With B3LYP-D4/C-PCM with 12 explicit outer waters, we obtain for [Pt(C2H3O2)(OH)3(H2O)2] in aqueous solution (octahedral, singlet, ligand bound by 1 carboxyl O; ligand, in any protonation state: acetate) an average Pt–O bond distance for coordinated carboxy groups of 2.041 Å, a d_avg(Pt–OH) of 1.995 Å, a mean Pt–O(aqua) distance of 2.061 Å, a no. of H-bonds donated to outer H₂O of 6 and a number of H-bonds accepted by the solute from the outer waters of 5.